Computed values

DD-r2SCANH run on trigonal TlSnSbBr₆ (space group P312), -1.2% biaxial strain in the (0001) plane finished: calculated minimum direct band gap = 3.389 eV
rev-vdW-DF2 run on TaNbVN3 (space group P3m1), +1.5% biaxial strain in the (0001) plane, other dimensions held finished: density of electronic states g(E) within roughly 0.2 eV on either side of the Fermi level = 0.149 states/eV per atom, elastic strain energy = 10.87 meV atom⁻¹, half-trace of the in-plane stress tensor (compression negative) = 11.04 GPa